Calculated properties

Within HSE06-D3(BJ)//r²SCAN+rVV10, MoCl5 adsorbed on a full inhibitor layer of acetic acid (bound by AcOH + OH* → C2H3O2* + H2O; 6.7 per nm²), less one molecule per cell, on amorphous HfO2 with 6.7 OH per nm² (1.19 nm² cell) (remark: not checked against measurements; includes a rearrangement of the surface; one patch of a glass that a learned potential made) is found to have a molecular adsorption energy (negative if bound) of -1.51 eV.